Calculated properties

| Crystal | Space group | Functional | Volume-normalised absorption cross-section of a small spherical particle in water over 400–700 nm [μm²/μm³] | Volume-normalised absorption cross-section of a small spherical particle in water over 700–1350 nm [μm²/μm³] |
|---|---|---|---|---|
| HfAg2Zn9 | R-3m, no. 166 | r²SCAN | 9.9 | 4.2 |
| ZrIr5Al4 | P4/mmm, no. 123 | r²SCAN | 14 | 8.2 |
| Sc2CuIn | Fm-3m, no. 225 | r²SCAN | 18 | 7.3 |
| Y3Pt8In | R3m, no. 160 | r²SCAN | 12 | 5.1 |
| Co3PdN | Pm-3m, no. 221 | r²SCAN | 15 | 4.1 |
| CaNiZn | Pnma, no. 62 | r²SCAN | 21 | 4.9 |
| Ho2NiGe6 | Amm2, no. 38 | r²SCAN | 13 | 4.0 |
| Fe2NiPt3 | P4/mmm, no. 123 | r²SCAN | 12 | 4.8 |
| Mg4Bi | I4/m, no. 87 | r²SCAN | 9.3 | 2.5 |
| Ba2Pt2Ag | Immm | r²SCAN | 17 | 7.1 |
| Hf3C2 | R-3m, no. 166 | r²SCAN | 14 | 7.9 |
| Ti5CuBi3 | P63/mcm, no. 193 | r²SCAN | 15 | 5.4 |
| TiPd2Pt | Amm2, no. 38 | r²SCAN | 7.6 | 2.1 |
| TiW3 | Immm | r²SCAN | 11 | 3.8 |
| TiTa4W5 | P4/mmm, no. 123 | r²SCAN | 14 | 4.8 |
| ordered Zr1.5Ti0.5Cu | P4/mmm, no. 123 | r²SCAN | 17 | 4.4 |